Simulation summary

Q: What does r2SCAN+rVV10 give for GdNa3Br6 (space group P21/c, #14)?
A: The elastic constant (C44) is 8.6 GPa, the elastic constant (C55) is 7.6 GPa, the elastic constant (C66) is 12.9 GPa, the elastic constant (C15) is -0.9 GPa, the elastic constant (C25) is 0.2 GPa and the elastic constant (C35) is 2.7 GPa.

Q: What does r2SCAN+rVV10 give for SnBi2 (space group C2/m)?
A: The states at Fermi level with spin-orbit coupling is 0.51 per eV per atom.

Q: What does r²SCAN give for ordered ScPdGa0.5Al1.5 (space group Cm, #8)?
A: The elastic constant (C11) is 192 GPa, the elastic constant (C12) is 73.4 GPa, the elastic constant (C13) is 73.5 GPa, the elastic constant (C22) is 197 GPa, the elastic constant (C23) is 99.3 GPa and the elastic constant (C33) is 154 GPa.

Q: What does r²SCAN give for In3Ni8Sc (space group P3m1, #156)?
A: The resistivity times mean free path along worst axis is 16.5 ×10⁻¹⁶ Ω m² and the spin polarisation of current is 39 %.